DFT results

According to PBEsol + Boltzmann transport with a constant mean free path, rhombohedral Lu3Pd4 (R-3) (r2SCAN structure) (remark: the same calculation in r2SCAN missed its lab check; the mean Hall coefficient's sign depends on the scattering that is assumed) has an ordinary weak-field Hall coefficient at 295 K (negative if electron-like) (field along a) of 1.87 ×10⁻¹⁰ m³/C, an ordinary weak-field Hall coefficient at 295 K (negative if electron-like) (field along c) of 1.01 ×10⁻¹⁰ m³/C and an ordinary weak-field Hall coefficient at 295 K (negative if electron-like) (averaged over directions) of 1.58 ×10⁻¹⁰ m³/C.
According to PBEsol + Boltzmann transport with a constant mean free path, monoclinic Nb2Se3 (P21/m) (r2SCAN structure, axes b < a < c) (remark: the same calculation in r2SCAN missed its lab check; a component's sign depends on the scattering that is assumed; so anisotropic that a polycrystal's value can lie far from the mean) has an ordinary weak-field Hall coefficient at 295 K (negative if electron-like) (averaged over directions) of -2.43 ×10⁻¹⁰ m³/C.
At the HSE06 + Boltzmann transport with a constant relaxation time level, HfRhGe (Pnma) (r2SCAN structure, axes b < a < c) (remark: the same calculation in r2SCAN missed its lab check on Hall coefficients for a constant mean free path) shows an ordinary weak-field Hall coefficient at 295 K (negative if electron-like) (field along a) of -0.639 ×10⁻¹⁰ m³/C, an ordinary weak-field Hall coefficient at 295 K (negative if electron-like) (field along b) of 2.42 ×10⁻¹⁰ m³/C, an ordinary weak-field Hall coefficient at 295 K (negative if electron-like) (field along c) of 1.29 ×10⁻¹⁰ m³/C and an ordinary weak-field Hall coefficient at 295 K (negative if electron-like) (averaged over directions) of 1.02 ×10⁻¹⁰ m³/C.
At the HSE06 + Boltzmann transport with a constant mean free path level, rhombohedral La2CCl (R-3m) (r2SCAN structure) (remark: the same calculation in r2SCAN missed its lab check; so anisotropic that a polycrystal's value can lie far from the mean) shows an ordinary weak-field Hall coefficient at 295 K (negative if electron-like) (field along a) of -3.05 ×10⁻¹⁰ m³/C, an ordinary weak-field Hall coefficient at 295 K (negative if electron-like) (field along c) of -5.10 ×10⁻¹⁰ m³/C and an ordinary weak-field Hall coefficient at 295 K (negative if electron-like) (averaged over directions) of -3.74 ×10⁻¹⁰ m³/C.
At the r²SCAN + spin-orbit coupling + Boltzmann transport with a constant relaxation time level, Sr2Pd (Pnma) (r2SCAN structure, axes b < a < c) (remark: the same calculation in r2SCAN missed its lab check on Hall coefficients for a constant mean free path) shows an ordinary weak-field Hall coefficient at 295 K (negative if electron-like) (field along a) of -4.70 ×10⁻¹⁰ m³/C, an ordinary weak-field Hall coefficient at 295 K (negative if electron-like) (field along b) of -5.05 ×10⁻¹⁰ m³/C, an ordinary weak-field Hall coefficient at 295 K (negative if electron-like) (field along c) of -14.1 ×10⁻¹⁰ m³/C and an ordinary weak-field Hall coefficient at 295 K (negative if electron-like) (averaged over directions) of -7.95 ×10⁻¹⁰ m³/C.
According to r²SCAN + Boltzmann transport with a constant mean free path, Pt5ZnAs (P4/mmm) (r2SCAN structure) (remark: this method missed its lab check) has an ordinary weak-field Hall coefficient at 295 K (negative if electron-like) (field along a) of 5.88 ×10⁻¹⁰ m³/C, an ordinary weak-field Hall coefficient at 295 K (negative if electron-like) (field along c) of 2.53 ×10⁻¹⁰ m³/C and an ordinary weak-field Hall coefficient at 295 K (negative if electron-like) (averaged over directions) of 4.76 ×10⁻¹⁰ m³/C.
At the PBEsol + Boltzmann transport with a constant mean free path level, tetragonal LaPd2Al2 (P4/nmm) (r2SCAN structure) (remark: the same calculation in r2SCAN missed its lab check; the mean Hall coefficient's sign depends on the scattering that is assumed; so anisotropic that a polycrystal's value can lie far from the mean) shows an ordinary weak-field Hall coefficient at 295 K (negative if electron-like) (field along a) of -1.34 ×10⁻¹⁰ m³/C, an ordinary weak-field Hall coefficient at 295 K (negative if electron-like) (field along c) of 0.765 ×10⁻¹⁰ m³/C and an ordinary weak-field Hall coefficient at 295 K (negative if electron-like) (averaged over directions) of -0.638 ×10⁻¹⁰ m³/C.
According to PBEsol + Boltzmann transport with a constant mean free path, orthorhombic Ba3Pb5 (Cmcm) (r2SCAN structure, axes b < a < c) (remark: the same calculation in r2SCAN missed its lab check) has an ordinary weak-field Hall coefficient at 295 K (negative if electron-like) (field along a) of 1.63 ×10⁻¹⁰ m³/C, an ordinary weak-field Hall coefficient at 295 K (negative if electron-like) (field along b) of 6.08 ×10⁻¹⁰ m³/C, an ordinary weak-field Hall coefficient at 295 K (negative if electron-like) (field along c) of -5.16 ×10⁻¹⁰ m³/C and an ordinary weak-field Hall coefficient at 295 K (negative if electron-like) (averaged over directions) of 0.851 ×10⁻¹⁰ m³/C.
According to HSE06 + Boltzmann transport with a constant mean free path, tetragonal Zr2Cd (I4/mmm) (r2SCAN structure) (remark: the same calculation in r2SCAN missed its lab check; a component's sign depends on the scattering that is assumed) has an ordinary weak-field Hall coefficient at 295 K (negative if electron-like) (field along a) of 6.88 ×10⁻¹⁰ m³/C, an ordinary weak-field Hall coefficient at 295 K (negative if electron-like) (field along c) of -3.11 ×10⁻¹⁰ m³/C and an ordinary weak-field Hall coefficient at 295 K (negative if electron-like) (averaged over directions) of 3.55 ×10⁻¹⁰ m³/C.
According to HSE06 + Boltzmann transport with a constant relaxation time, orthorhombic Rh4Pb5 (Fmmm) (r2SCAN structure, axes a < b < c) (remark: the same calculation in r2SCAN missed its lab check on Hall coefficients for a constant mean free path; a component's sign depends on the scattering that is assumed) has an ordinary weak-field Hall coefficient at 295 K (negative if electron-like) (field along a) of 1.96 ×10⁻¹⁰ m³/C, an ordinary weak-field Hall coefficient at 295 K (negative if electron-like) (field along b) of 1.38 ×10⁻¹⁰ m³/C, an ordinary weak-field Hall coefficient at 295 K (negative if electron-like) (field along c) of 2.30 ×10⁻¹⁰ m³/C and an ordinary weak-field Hall coefficient at 295 K (negative if electron-like) (averaged over directions) of 1.88 ×10⁻¹⁰ m³/C.
According to r²SCAN + Boltzmann transport with a constant mean free path, tetragonal Mg2Ir5SiB2 (P4/mbm) (r2SCAN structure) (remark: this method missed its lab check; the mean Hall coefficient's sign depends on the scattering that is assumed; the bands' parts of the mean Hall coefficient nearly cancel, so unequal scattering could change even its sign; so anisotropic that a polycrystal's value can lie far from the mean) has an ordinary weak-field Hall coefficient at 295 K (negative if electron-like) (field along a) of 4.30 ×10⁻¹⁰ m³/C, an ordinary weak-field Hall coefficient at 295 K (negative if electron-like) (field along c) of -12.4 ×10⁻¹⁰ m³/C and an ordinary weak-field Hall coefficient at 295 K (negative if electron-like) (averaged over directions) of -1.25 ×10⁻¹⁰ m³/C.
At the PBEsol + Boltzmann transport with electron-phonon scattering level, LiPd2Tl (I4/mmm) (remark: the same calculation in r2SCAN missed its lab check on Hall coefficients for a constant mean free path; so anisotropic that a polycrystal's value can lie far from the mean) shows an ordinary weak-field Hall coefficient at 295 K (negative if electron-like) (field along a) of -0.820 ×10⁻¹⁰ m³/C, an ordinary weak-field Hall coefficient at 295 K (negative if electron-like) (field along c) of 1.26 ×10⁻¹⁰ m³/C, an ordinary weak-field Hall coefficient at 295 K (negative if electron-like) (averaged over directions) of -0.127 ×10⁻¹⁰ m³/C and a phonon-limited Hall mobility at 295 K (from the means over directions) of 2.6 cm²/(V s).
At the r²SCAN + Boltzmann transport with a constant relaxation time level, orthorhombic YPdSn (Pnma) (r2SCAN structure, axes b < a < c) (remark: this method missed its lab check on Hall coefficients for a constant mean free path; a component's sign depends on the scattering that is assumed) shows an ordinary weak-field Hall coefficient at 295 K (negative if electron-like) (field along a) of 8.59 ×10⁻¹⁰ m³/C, an ordinary weak-field Hall coefficient at 295 K (negative if electron-like) (field along b) of 0.414 ×10⁻¹⁰ m³/C, an ordinary weak-field Hall coefficient at 295 K (negative if electron-like) (field along c) of 3.74 ×10⁻¹⁰ m³/C and an ordinary weak-field Hall coefficient at 295 K (negative if electron-like) (averaged over directions) of 4.25 ×10⁻¹⁰ m³/C.
According to LAK + Boltzmann transport with a constant relaxation time, CaNi12B6 (R-3m) (r2SCAN structure) (remark: the same calculation in r2SCAN missed its lab check on Hall coefficients for a constant mean free path) has an ordinary weak-field Hall coefficient at 295 K (negative if electron-like) (field along a) of -0.791 ×10⁻¹⁰ m³/C, an ordinary weak-field Hall coefficient at 295 K (negative if electron-like) (field along c) of 0.314 ×10⁻¹⁰ m³/C and an ordinary weak-field Hall coefficient at 295 K (negative if electron-like) (averaged over directions) of -0.423 ×10⁻¹⁰ m³/C.
At the r²SCAN + spin-orbit coupling + Boltzmann transport with a constant relaxation time level, MgAg2Cd (Fm-3m) (r2SCAN structure) (remark: the same calculation in r2SCAN missed its lab check on Hall coefficients for a constant mean free path) shows an ordinary weak-field Hall coefficient at 295 K (negative if electron-like) of 0.191 ×10⁻¹⁰ m³/C.
At the r²SCAN + Boltzmann transport with electron-phonon scattering level, cubic SrMg (Pm-3m) (remark: this method missed its lab check on Hall coefficients for a constant mean free path) shows an ordinary weak-field Hall coefficient at 295 K (negative if electron-like) of 1.85 ×10⁻¹⁰ m³/C and a phonon-limited Hall mobility at 295 K of 10 cm²/(V s).
At the LAK + Boltzmann transport with a constant mean free path level, trigonal CaAl2Ge2 (P-3m1) (r2SCAN structure) (remark: the same calculation in r2SCAN missed its lab check; its Fermi surface is small, so slight doping could change this greatly; the mean Hall coefficient's sign depends on the scattering that is assumed; so anisotropic that a polycrystal's value can lie far from the mean) shows an ordinary weak-field Hall coefficient at 295 K (negative if electron-like) (field along a) of 5.96 ×10⁻¹⁰ m³/C, an ordinary weak-field Hall coefficient at 295 K (negative if electron-like) (field along c) of -41.1 ×10⁻¹⁰ m³/C and an ordinary weak-field Hall coefficient at 295 K (negative if electron-like) (averaged over directions) of -9.73 ×10⁻¹⁰ m³/C.
At the HSE06 + Boltzmann transport with a constant relaxation time level, orthorhombic PtSn4 (Ccce) (r2SCAN structure, axes c < a < b) (remark: the same calculation in r2SCAN missed its lab check on Hall coefficients for a constant mean free path; a component's sign depends on the scattering that is assumed) shows an ordinary weak-field Hall coefficient at 295 K (negative if electron-like) (field along a) of 4.09 ×10⁻¹⁰ m³/C, an ordinary weak-field Hall coefficient at 295 K (negative if electron-like) (field along b) of 11.5 ×10⁻¹⁰ m³/C, an ordinary weak-field Hall coefficient at 295 K (negative if electron-like) (field along c) of 10.5 ×10⁻¹⁰ m³/C and an ordinary weak-field Hall coefficient at 295 K (negative if electron-like) (averaged over directions) of 8.72 ×10⁻¹⁰ m³/C.
At the r²SCAN + Boltzmann transport with a constant relaxation time level, cubic Sc3SnB (Pm-3m) (r2SCAN structure) (remark: this method missed its lab check on Hall coefficients for a constant mean free path; the mean Hall coefficient's sign depends on the scattering that is assumed) shows an ordinary weak-field Hall coefficient at 295 K (negative if electron-like) of -21.0 ×10⁻¹⁰ m³/C.
At the r²SCAN + spin-orbit coupling + Boltzmann transport with a constant mean free path level, Mg3Pt (P63/mmc) (r2SCAN structure) (remark: the same calculation in r2SCAN missed its lab check; a component's sign depends on the scattering that is assumed) shows an ordinary weak-field Hall coefficient at 295 K (negative if electron-like) (field along a) of -0.803 ×10⁻¹⁰ m³/C, an ordinary weak-field Hall coefficient at 295 K (negative if electron-like) (field along c) of 1.71 ×10⁻¹⁰ m³/C and an ordinary weak-field Hall coefficient at 295 K (negative if electron-like) (averaged over directions) of 0.034 ×10⁻¹⁰ m³/C.
At the HSE06 + Boltzmann transport with a constant relaxation time level, cubic Mg3TiNi2 (Fd-3m) (r2SCAN structure) (remark: the same calculation in r2SCAN missed its lab check on Hall coefficients for a constant mean free path) shows an ordinary weak-field Hall coefficient at 295 K (negative if electron-like) of 4.03 ×10⁻¹⁰ m³/C.
At the LAK + Boltzmann transport with a constant mean free path level, orthorhombic Lu3BC3 (Cmcm) (r2SCAN structure, axes a < b < c) (remark: the same calculation in r2SCAN missed its lab check) shows an ordinary weak-field Hall coefficient at 295 K (negative if electron-like) (field along a) of -29.6 ×10⁻¹⁰ m³/C, an ordinary weak-field Hall coefficient at 295 K (negative if electron-like) (field along b) of -26.0 ×10⁻¹⁰ m³/C, an ordinary weak-field Hall coefficient at 295 K (negative if electron-like) (field along c) of 40.5 ×10⁻¹⁰ m³/C and an ordinary weak-field Hall coefficient at 295 K (negative if electron-like) (averaged over directions) of -5.06 ×10⁻¹⁰ m³/C.
According to r²SCAN + spin-orbit coupling + Boltzmann transport with a constant mean free path, CaHgPb (P63/mmc) (r2SCAN structure) (remark: the same calculation in r2SCAN missed its lab check) has an ordinary weak-field Hall coefficient at 295 K (negative if electron-like) (field along a) of -1.07 ×10⁻¹⁰ m³/C, an ordinary weak-field Hall coefficient at 295 K (negative if electron-like) (field along c) of -11.1 ×10⁻¹⁰ m³/C and an ordinary weak-field Hall coefficient at 295 K (negative if electron-like) (averaged over directions) of -4.42 ×10⁻¹⁰ m³/C.
At the PBEsol + Boltzmann transport with a constant mean free path level, monoclinic Mg3Co2Ga7 (C2/c) (r2SCAN structure, axes a < c < b) (remark: the same calculation in r2SCAN missed its lab check; so anisotropic that a polycrystal's value can lie far from the mean) shows an ordinary weak-field Hall coefficient at 295 K (negative if electron-like) (averaged over directions) of -0.144 ×10⁻¹⁰ m³/C.